Simulation summary

Pd2Ca5Ge in #69, Ni at the Pd position (Ni_Pd), 1/8 substitution; HSE06; density of states within about 0.4 eV of the Fermi energy 0.438 states/eV per atom